DFT results

PBE run on perovskite potassium zinc trifluoride (space group Pm-3m), uniaxial strain ∥ [001]: +2% (remark: doubtful) finished: hole mass (harmonic mean over directions) = 1.101 m_e
r2SCAN+rVV10 run on Ruddlesden-Popper distrontium stannate (space group I4/mmm), (100) plane strained biaxially by +2% finished: hole mass (harmonic mean over directions) = 1.394 m_e
rSCAN run on CaPbF4 (space group P4/mmm) finished: hole mass (harmonic mean over directions) = 2.429 m_e
PBEsol run on Si2N2O (space group Cmc21) finished: hole mass (harmonic mean over directions) = 2.328 m_e